r²SCAN predicts that a neutral O vacancy (next to 1 Al) in Mg2InAl3O8 (C2/m) (28-atom cell, from the pure elements) has a defect formation energy of 5.67 eV. PBEsol gives Zr6Ni2Si5Ge (P1) (close pair) a density of states within about 0.4 eV of the Fermi level of 0.492 states/eV per atom. r²SCAN gives the point defect As$_\text{Sn}$ (5-fold site) in Sn$_{2}$AuNiLa (Cmme) (on 1 of 12 sublattice sites) a substitution energy of -0.29 eV. r²SCAN+SOC predicts that the (100) surface of HfNb5C4 (C2/m) (13.2 Å film) has a calculated band gap of 0.00 eV. WC gives the WV$_{9}$ (010) surface (P2$_{1}$/m) (4.2 Å thin film) a work function of 4.30 eV. r²SCAN gives the InZnNO (100) surface (Pca2$_{1}$) (5.9 Å thin film) a calculated band gap of 0.90 eV. HSEsol gives the (010) surface of Cd4HgSe2Te3 (R3m) (4.5 Å film) an ionization potential of 5.95 eV. optPBE-vdW gives Pd7Cu4In (P-1) (remark: doubtful: it includes the strain energy of another functional's geometry) an energy of formation of -0.17 eV per atom. HSE06 predicts that the point defect V$_\text{Hf}^{0}$ in ordered Hf$_{0.5}$Ti$_{0.5}$SiO$_{4}$ (C222) (48 atoms/cell) has a calculated widest gap near the Fermi level of 2.356 eV, a calculated gap between filled and empty levels of 1.533 eV, a net spin moment of the cell of 4 μB and a largest spin moment on one atom of 1.354 μB. AM05 predicts that a neutral W interstitial in Ba2La2ZnW2O12 (R-3) (38-atom cell) (remark: doubtful: the moment doesn't fit the electron count, so bands are partly filled on this k-mesh) has a net spin moment of the cell of 1.838 μB and a largest spin moment on one atom of 1.333 μB. r²SCAN+D3(BJ)-ATM gives Ga$_{2}$Zn$_{5}$La (Immm) an energy of formation of -0.33 eV per atom. HSE06 predicts that the point defect V$_\text{Ag}^{0}$ in Al$_{6}$CuAg (Fm-3m) (32 atoms/cell) (remark: doubtful) has a density of states within about 0.4 eV of the Fermi level of 0.329 states/eV per atom. LDA gives the point defect P$_\text{Mo}$ in epsilon-MoO$_{3}$ (on 1 of 8 sublattice sites) (remark: doubtful: it includes the strain energy of another functional's geometry) a substitution energy of 3.52 eV. r²SCAN predicts that the point defect V$_\text{Cs}^{0}$ in BiNa$_{2}$Cs (Pmmn) (32 atoms/cell) has a mean outward shift of the defect site's first shell of neighbours of -0.057 Å and a largest shift of a host atom of 0.186 Å. r²SCAN+rVV10 gives Sb substituting for Ni in La2NiRuO6 (P21/c) (1 in 4) a substitution energy of 0.78 eV. r²SCAN+SOC gives Au$_{2}$Pd (R-3m) (remark: doubtful: it includes the strain energy of another functional's geometry) an energy of formation of -0.06 eV per atom.